Calculated properties

When BaAl$_{2}$HfO$_{6}$ (P4/mmm, No. 123) is calculated with MACE-MPA-0 (machine-learned potential), the bulk modulus is 180 GPa. We ran vdW-DF on LiRhIn$_{2}$ (Fm$\bar{3}$m, No. 225) and found that its bulk modulus is 72 GPa. We ran DFT-PBE on Ta$_{2}$SiGe (Pmmm, No. 47) and found that its bulk modulus is 171 GPa. When Cu$_{2}$NiSn (Pm, No. 6) is calculated with PET-OMat-S (machine-learned potential), the bulk modulus is 126 GPa. When YSc$_{2}$InN$_{4}$ (P4/mmm, No. 123) is calculated with DFT (LDA), the bulk modulus is 202 GPa. When CoCu (C2/m) is calculated with MACE-MPA-0 (machine-learned potential), the bulk modulus is 158 GPa. We ran MACE-MPA-0 (machine-learned potential) on Au$_{4}$In$_{5}$Ga$_{3}$ (P$\bar{4}$3m, No. 215) and found that its bulk modulus is 57 GPa. We ran DFT-PBE on WSn2 (P6222) and found that its bulk modulus is 130 GPa.